Task: estimate the DFT-PBE result for HfZrRe2Si2 (Pm).
Answer: density 12.06 g/cc, average nearest-neighbor distance 2.589 Å, unit cell dimension a 6.974 Å, b-axis length 6.837 Å, cell parameter along the c axis 6.979 Å and ∠(a, c) of the conventional cell 119.9 deg